DFT results

With PBEsol, we obtain for InAl5As4P2 [P3m1] a lowest zone-center optical phonon frequency (negative if imaginary) of 38.98 cm-1.
Calculations on Zr2Nb4FeAs2 [Amm2] with PBEsol yield a mean atomic volume of 17.0 Å3/atom.
Calculations on Cs2UO2Cl4 [C2/m] ((001) biaxial strain, ε_∥ = +2.25%, ε_⊥ = 0) with r²SCAN yield an ε_s of 6.7.
Calculations on a free-standing 2D crystal of SnS2 with r²SCAN yield an a of 3.670 Å, a mean NN distance of 2.574 Å, a thickness between the outermost atoms of 2.925 Å, a smallest first-neighbour distance of tin of 2.574 Å and a longest Sn–X distance (X = first-shell neighbor) of 2.574 Å.
Calculations on RbLiTeBr4Cl2 [C2] with r²SCAN yield a Debye temperature derived from elastic moduli of 125.9 K.
Calculations on Te2Se [P63mc] (uniaxially strained by +3% along [0001]) with r2SCAN+rVV10 yield a computed minimum vertical band gap of 0.708 eV.
With PBEsol, we obtain for PdAgSn4 [P4/mmm] a ΔE_f of -0.21 eV/atom.
Calculations on Lu2CS [R-3m] (lattice fixed to that of Y2CS) with LAK yield a computed minimum vertical band gap of 0.897 eV.